Calculated properties

AlInTi4 (space group #12) / DFT-r2SCAN / number of 3p electrons per aluminum atom in filled states 2.5 / centre of gravity of the occupied Al 3p states with respect to the Fermi energy -2.50 eV
Cu4La2Ge3As (space group #99) / DFT-r2SCAN / number of 4p electrons per arsenic atom in filled states 3.8 / centre of gravity of the occupied As 4p states with respect to the Fermi energy -4.09 eV
CrInScF6 (space group #5) / r²SCAN+U / number of 3d electrons per chromium atom in filled states 4.3 / barycentre of the filled part of the Cr 3d band referenced to the valence band edge E_v -1.49 eV / number of 2p electrons per fluorine atom in filled states 5.6 / barycentre of the filled part of the F 2p band referenced to the valence band edge E_v -5.76 eV
Sn2OF5 (space group #12) / DFT-r2SCAN / number of 5s electrons per tin atom in filled states 0.9 / barycentre of the filled part of the Sn 5s band referenced to the valence band edge E_v -5.05 eV / number of 5p electrons per tin atom in filled states 0.7 / barycentre of the filled part of the Sn 5p band referenced to the valence band edge E_v -5.03 eV / number of 2p electrons per oxygen atom in filled states 5.0 / barycentre of the filled part of the O 2p band referenced to the valence band edge E_v -3.30 eV